compound  symmetry  theory  absolute value of the spin moment μ_S at the Gd site (SOC included) [Bohr magnetons]  total spin magnetic moment with spin-orbit coupling [μB per formula unit]
Gd6BiO12  R-3  r²SCAN  6.78  40.82